Calculated properties

| formula | space group | functional | result |
|---|---|---|---|
| BrY | P21/m | r2SCAN+rVV10 | net moment 0.14 μB/atom |
| NaO4Rh2 | Fd-3m | r²SCAN | density 5.77 g/cm³; energy above competing phases 56 meV/atom; cohesive energy 4.48 eV/atom; states at Fermi level 0.67 per eV per atom |
| F4ORb2Re | Cmcm | r²SCAN | density 4.90 g/cm³; energy above competing phases 18 meV/atom; cohesive energy 4.50 eV/atom |
| F6Fe2Na | P1 | r2SCAN+U | largest atomic moment 4.06 μB; magnetisation 0.10 T; lead of parallel spins over the best other order -75 meV per magnetic atom |
| RbS3Ta | Pnma | r2SCAN+rVV10 | energy of formation -1.33 eV/atom |
| Fe4S4Tl | I4/mmm | r2SCAN+rVV10 | calculated band gap 0.00 eV |
| CuLi2Se4Ta | I222 | vdW-DF-cx | net moment 0.00 μB/atom |
| CuS7SnY3 | P63 | r2SCANh | volume 21.3 Å³/atom |